Calculated properties

Calculations on Al-doped, O-deficient anatase TiO₂ (2 Al_Ti + 1 V_O in 16 f.u.) (one quasi-random cell, stress-free, space group P1) with r²SCAN+rVV10 (remark: not checked against measurements) yield an effective coordination number of Al of 5.5, a largest aluminum shift from the ideal position of 0.19 Å and a largest oxygen shift from the ideal position of 0.34 Å.